At the mBEEF level, a nanosheet of Sb<sub>6</sub>S<sub>4</sub>Te<sub>5</sub> [Cm, no. 8] (1 layer thick) (remark: doubtful) shows an electron affinity (EA) of 4.5 eV.

According to vdW-DF-C09, the (100) surface of HgAg<sub>2</sub>GeSe<sub>4</sub> [I-42m, no. 121] (film thickness 5.9 Å) has an electron affinity (EA) of 4.3 eV.